r²SCAN predicts that the (11-20) surface of Ba2PtPdGa6 in R-3m (6.5 Å film) has a density of electronic states g(E) within roughly 0.2 eV on either side of the Fermi level of 0.527 states/eV per atom.